Crystal & Space group & System & Functional & Result \\
\hline
LaCuIrGe2 & I-4m2 & Co substituting for Ir, 1 in 5 & DFT-r2SCAN & lattice constant a 4.234 Å; unit-cell parameter c 10.32 Å; mean dopant–neighbour distance over the 4 closest atoms 2.438 Å; per-atom volume change ΔV/V_0 -0.542 % \\
Al2NP & R3m & Si substitutional on N (SiN), 1 in 7 & r²SCAN+D3(BJ) & lattice constant a 3.476 Å; unit-cell parameter c 17.72 Å; mean dopant–neighbour distance over the 4 closest atoms 2.368 Å; per-atom volume change ΔV/V_0 4.422 % \\
Sc2Ni3Sn2 & R3m & - & DFT-r2SCAN & lattice constant a 4.362 Å; unit-cell parameter c 21.29 Å \\
ordered Rb2K0.5Na0.5Sb & P-6m2 & Sn substitutional on Sb (SnSb) (next to 3 K and 8 Rb), 1 in 8 & DFT-r2SCAN & lattice constant a 5.984 Å; unit-cell parameter c 11.61 Å; mean dopant–neighbour distance over the 11 closest atoms 3.867 Å; per-atom volume change ΔV/V_0 1.463 % \\
B$_{5}$N$_{2}$P$_{2}$As & No. 119 & Zn-on-B substitution (next to 2 N), site fraction 1/25 & DFT-r2SCAN & lattice constant a 3.014 Å; unit-cell parameter c 21.59 Å; mean dopant–neighbour distance over the 2 closest atoms 2.006 Å; per-atom volume change ΔV/V_0 1.747 % \\
In2Ga2Al3Sb7 & Imm2 & - & DFT-HSE06 & lattice constant a 4.431 Å; b 31.04 Å; unit-cell parameter c 6.256 Å \\
Cu2SnTe3 & Imm2 & Hg substitutional on Cu (HgCu), 1 in 10 & DFT-r2SCAN & lattice constant a 4.439 Å; b 13.06 Å; unit-cell parameter c 6.116 Å; mean dopant–neighbour distance over the 4 closest atoms 2.847 Å; per-atom volume change ΔV/V_0 2.949 % \\
LaPd2Sb2 & Cmme & - & DFT-r2SCAN & lattice constant a 6.625 Å; b 6.633 Å; unit-cell parameter c 10.45 Å \\
Ba3AlSb2O9 & P-3m1 & C substitutional on O (CO) (next to 2 Sb), 1 in 18 & DFT-r2SCAN & lattice constant a 5.724 Å; unit-cell parameter c 7.036 Å; mean dopant–neighbour distance over the 2 closest atoms 2.013 Å; per-atom volume change ΔV/V_0 -1.170 % \\
ordered Cd0.2Zn0.8Se0.2Te0.8 & Cm & - & DFT-PBEsol & lattice constant a 7.427 Å; b 4.288 Å; unit-cell parameter c 17.76 Å \\
Fe13Ge3 & Pm-3m & Pd substitutional on Ge (PdGe), 1 in 6 & DFT-r2SCAN & lattice constant a 5.794 Å; mean dopant–neighbour distance over the 8 closest atoms 2.546 Å; per-atom volume change ΔV/V_0 1.441 % \\
CaTlTeI & - & Br substitutional on I (BrI) in a sheet, 1 in 9 & DFT-r2SCAN & lattice constant a 4.517 Å; distance between the outermost atomic planes 5.526 Å; mean dopant–neighbour distance over the 3 closest atoms 2.926 Å; change in the in-plane area per atom -0.507 % \\
Mg2Sc2Ti & Fmmm & - & DFT-r2SCAN & lattice constant a 4.520 Å; b 4.524 Å; unit-cell parameter c 21.57 Å; volumetric mass density 2.806 g/cm³; average nearest-neighbour interatomic distance 3.055 Å; average distance between Ti and its 12 nearest neighbours 3.084 Å \\
SrPtCu4 & P-6m2 & Eu substituting for Sr, 1 in 6 & DFT-PBEsol & lattice constant a 5.174 Å; unit-cell parameter c 4.091 Å; mean dopant–neighbour distance over the 18 closest atoms 3.175 Å; per-atom volume change ΔV/V_0 -0.439 % \\
In3AlN3P & P3m1 & Pb substitutional on In (PbIn) (next to 4 N), 1 in 12 & DFT-r2SCAN & lattice constant a 3.569 Å; unit-cell parameter c 12.07 Å; mean dopant–neighbour distance over the 4 closest atoms 2.320 Å; per-atom volume change ΔV/V_0 1.575 % \\
VB3 & C2/m & C substituting for B (4-fold site), 1 in 18 & DFT-r2SCAN & lattice constant a 7.535 Å; b 2.930 Å; unit-cell parameter c 5.896 Å; mean dopant–neighbour distance over the 4 closest atoms 1.751 Å; per-atom volume change ΔV/V_0 -0.681 % \\